Q: What does r²SCAN give for TiFeRuSi in F$\bar{4}$3m, #216?
A: The density ρ is 7.84 g cm⁻³, the energy above the convex hull of competing phases is 39 meV/atom and the cohesive energy per atom is 5.79 eV per atom.

Q: What does r²SCAN give for BiAsO4 in P21/c?
A: The density ρ is 7.14 g cm⁻³, the energy above the convex hull of competing phases is -135 meV/atom and the cohesive energy per atom is 4.18 eV per atom.
As measured, it has a density of 7.14 g/cm³ (monoclinic, 298 K).

Task: estimate the r²SCAN+rVV10 result for YGa$_{3}$Br$_{6}$ in R3, #146.
Answer: density ρ 3.87 g cm⁻³, energy above the convex hull of competing phases 113 meV/atom and cohesive energy per atom 3.34 eV per atom

Q: What does r²SCAN give for LaRu$_{3}$Si$_{2}$ in P6/mmm, #191?
A: The density ρ is 8.27 g cm⁻³, the energy above the convex hull of competing phases is 96 meV/atom, the cohesive energy per atom is 6.04 eV per atom and the density of states at the Fermi level is 0.26 per eV per atom.

Task: estimate the rev-vdW-DF2 result for K$_{2}$CuInCl$_{6}$ in R3, #146.
Answer: density ρ 2.94 g cm⁻³ and energy above the convex hull of competing phases 29 meV/atom

Q: What does GGA-PBE give for BaLu$_{9}$ in P$\bar{6}$m2, #187?
A: The density ρ is 9.20 g cm⁻³, the energy above the convex hull of competing phases is 81 meV/atom, the cohesive energy per atom is 3.86 eV per atom and the density of states at the Fermi level is 1.66 per eV per atom.

Task: estimate the r²SCAN result for TmRhS$_{3}$ in R$\bar{3}$, #148.
Answer: density ρ 6.12 g cm⁻³ and energy above the convex hull of competing phases 146 meV/atom

Task: estimate the r²SCAN result for BaNbF₆ in P1̄.
Answer: density ρ 4.85 g cm⁻³, energy above the convex hull of competing phases 33 meV/atom and cohesive energy per atom 5.39 eV per atom

Q: What does GGA-PBE give for BaLa$_{3}$SnSb in P4/nmm, #129?
A: The density ρ is 6.04 g cm⁻³, the cohesive energy per atom is 4.13 eV per atom and the density of states at the Fermi level is 0.93 per eV per atom.

Task: estimate the r²SCAN result for LiMgPtSn in F$\bar{4}$3m, #216.
Answer: density ρ 8.59 g cm⁻³, cohesive energy per atom 3.77 eV per atom and density of states at the Fermi level 0.26 per eV per atom

Q: What does r²SCAN+rVV10 give for tetragonal rutile SnO$_{2}$?
A: The density ρ is 6.95 g cm⁻³, the energy above the convex hull of competing phases is -548 meV/atom and the cohesive energy per atom is 5.01 eV per atom.
Experimentally, it has a density of 6.99 g/cm³ and a cohesive energy of 1381.1 kJ/mol, or 4.7714 eV per atom (enthalpy of atomisation at 298.15 K).

Task: estimate the r²SCAN+rVV10 result for Rb$_{2}$GeS$_{3}$ in C2/m, #12.
Answer: density ρ 3.14 g cm⁻³, energy above the convex hull of competing phases -28 meV/atom and cohesive energy per atom 3.62 eV per atom

Task: estimate the r²SCAN result for CsCl-type ZrPd.
Answer: density ρ 8.82 g cm⁻³, energy above the convex hull of competing phases 103 meV/atom, cohesive energy per atom 5.47 eV per atom and density of states at the Fermi level 1.08 per eV per atom

Q: What does r²SCAN+rVV10 give for OsTeS in P2$_{1}$3, #198?
A: The density ρ is 10.56 g cm⁻³, the energy above the convex hull of competing phases is 82 meV/atom and the cohesive energy per atom is 4.98 eV per atom.

Q: What does r²SCAN+rVV10 give for Pt3O4 in Pm-3n?
A: The density ρ is 12.42 g cm⁻³, the energy above the convex hull of competing phases is -18 meV/atom, the cohesive energy per atom is 4.85 eV per atom and the density of states at the Fermi level is 0.60 per eV per atom.
In experiments on Pt3O4 (cubic), the density is 12.3 g/cm³.

Task: estimate the r²SCAN result for MoAlSi in P3$_{2}$12, #153.
Answer: density ρ 5.90 g cm⁻³, energy above the convex hull of competing phases 16 meV/atom, cohesive energy per atom 5.03 eV per atom and density of states at the Fermi level 0.54 per eV per atom